First-principles data

Formula  Space group  System  Functional  Result
HfZn  P4/mmm  in the unit cell of TiZn  DFT-HSE06  density of states within about 0.2 eV of the Fermi level 0.579 states/eV per atom; mean Fermi velocity 5.625 10⁵ m/s
V4Mo  R-3m  -  r²SCAN+SOC  density of states within about 0.2 eV of the Fermi level 1.378 states/eV per atom
Zr6PtSb2  P-62m  (11-20) in-plane biaxial strain of +2.4%  MS-B86bl  density of states within about 0.2 eV of the Fermi level 0.727 states/eV per atom; energy relative to the unstrained cell 15.20 meV/atom; mean in-plane stress, positive in tension 4.477 GPa
RhPt3Zn4  P4/mmm  [100]–[001] shear strain: +4.5%  DFT-PBEsol  density of states within about 0.2 eV of the Fermi level 0.213 states/eV per atom; energy relative to the unstrained cell 9.624 meV/atom; shear stress 4.967 GPa
CuAgHgSnSe2Te2  C2  (010) in-plane biaxial strain of -0.8%  r²SCAN+D3(BJ)+SOC  density of states within about 0.2 eV of the Fermi level 0.065 states/eV per atom
Ca2ZnPtN  P4/mmm  -  mBEEF  density of states within about 0.2 eV of the Fermi level 0.431 states/eV per atom
Zr2S3Te  P3m1  -  LDA (VWN)  density of states within about 0.2 eV of the Fermi level 0.253 states/eV per atom
ZrTiPt  P4/nmm  -  AM05  density of states within about 0.2 eV of the Fermi level 0.620 states/eV per atom
TiGaAl  P4/nmm  in the unit cell of HfGaAl  LAK  density of states within about 0.2 eV of the Fermi level 0.531 states/eV per atom
Sr2Au2ZnSi5  Amm2  under uniaxial strain of -1% in the [100] direction  r²SCAN+SOC  density of states within about 0.2 eV of the Fermi level 0.345 states/eV per atom; energy relative to the unstrained cell 0.519 meV/atom; uniaxial stress, positive in tension -0.770 GPa
ZrTiSnTe6  P3m1  -  r²SCAN+D3(BJ)  density of states within about 0.2 eV of the Fermi level 0.341 states/eV per atom
InSn  P21/m  -  DFT-r2SCAN  density of states within about 0.2 eV of the Fermi level 0.454 states/eV per atom; mean Fermi velocity 11.62 10⁵ m/s; Drude plasma energy (mean over directions) 9.966 eV; resistivity times mean free path, ρλ (mean over directions) 7.316 10⁻¹⁶ Ω m²
HfFeGa5  P4/mmm  -  LAK  density of states within about 0.2 eV of the Fermi level 0.326 states/eV per atom
beta-MoB  Cmcm  (010) in-plane biaxial strain of +1%  optB88-vdW  density of states within about 0.2 eV of the Fermi level 0.467 states/eV per atom; mean Fermi velocity 5.564 10⁵ m/s; energy relative to the unstrained cell 3.539 meV/atom; mean in-plane stress, positive in tension 5.029 GPa
Sn7Sb  I-42m  -  SCAN+rVV10  density of states within about 0.2 eV of the Fermi level 0.501 states/eV per atom
NiAu3  P4/mmm  (001) in-plane biaxial strain of -4.5%  AM05  density of states within about 0.2 eV of the Fermi level 0.644 states/eV per atom; mean Fermi velocity 4.996 10⁵ m/s
Sc4SnO2Se  P-6m2  -  DFT-HSE06  density of states within about 0.2 eV of the Fermi level 0.320 states/eV per atom
Co3Ag2Cu  C2/m  -  DFT-r2SCAN  density of states within about 0.2 eV of the Fermi level 0.630 states/eV per atom; spin polarisation near the Fermi level -61.08 %; largest spin moment on one atom 1.894 μB
SnIn2Se4  R-3m  -  DFT (LDA)  density of states within about 0.2 eV of the Fermi level 0.129 states/eV per atom; shear modulus (Hill average) 17.32 GPa; Young's modulus (Hill average) 45.56 GPa; elastic constant C11 90.84 GPa; elastic constant C12 40.16 GPa; elastic constant C13 25.25 GPa
SrNi2As2  I4/mmm  -  optB88-vdW  density of states within about 0.2 eV of the Fermi level 0.624 states/eV per atom
Ti3PbB  Pm-3m  -  optB88-vdW  density of states within about 0.2 eV of the Fermi level 0.812 states/eV per atom
β-Ti3Au  Pm-3n  -  DFT (LDA)  density of states within about 0.2 eV of the Fermi level 0.941 states/eV per atom
TiPd3  I4/mmm  -  DFT-r2SCAN  density of states within about 0.2 eV of the Fermi level 0.463 states/eV per atom; mean Fermi velocity 3.884 10⁵ m/s; Drude plasma energy (mean over directions) 3.993 eV; Drude plasma energy (in the basal plane) 3.764 eV; Drude plasma energy (along c) 4.415 eV; resistivity times mean free path, ρλ (mean over directions) 16.09 10⁻¹⁶ Ω m²
LaCuGa2Al4  P4/mmm  -  DFT-PBEsol  density of states within about 0.2 eV of the Fermi level 0.263 states/eV per atom; shear modulus (Hill average) 49.94 GPa; Young's modulus (Hill average) 126.0 GPa; elastic constant C11 127.2 GPa; elastic constant C12 65.90 GPa; elastic constant C13 62.17 GPa
IrCuZn4Si2  P-6m2  -  DFT-HSE06  density of states within about 0.2 eV of the Fermi level 0.238 states/eV per atom
L12 Pt3Sn  Pm-3m  -  DFT (LDA)  density of states within about 0.2 eV of the Fermi level 0.308 states/eV per atom; mean Fermi velocity 3.022 10⁵ m/s
Sr2BiF2  I4/mmm  -  AM05  density of states within about 0.2 eV of the Fermi level 0.150 states/eV per atom
VNiGa2  P4/mmm  -  r²SCAN-L  density of states within about 0.2 eV of the Fermi level 0.540 states/eV per atom; mean Fermi velocity 3.453 10⁵ m/s
AlB2-type VB2  -  -  DFT-PBEsol  density of states within about 0.2 eV of the Fermi level 0.396 states/eV per atom; mean Fermi velocity 5.007 10⁵ m/s
NbRhPtPd  I-4m2  in the unit cell of NbRhPtCu  DFT-r2SCAN  density of states within about 0.2 eV of the Fermi level 0.599 states/eV per atom; mean Fermi velocity 3.995 10⁵ m/s; Drude plasma energy (mean over directions) 4.716 eV; Drude plasma energy (in the basal plane) 4.482 eV; Drude plasma energy (along c) 5.152 eV; resistivity times mean free path, ρλ (mean over directions) 11.26 10⁻¹⁶ Ω m²
ordered Mo0.375W0.625  I-4m2  in the unit cell of Nb3W5  r²SCAN+SOC  density of states within about 0.2 eV of the Fermi level 0.453 states/eV per atom
Li5Cu3  P4/mmm  -  TM  density of states within about 0.2 eV of the Fermi level 0.382 states/eV per atom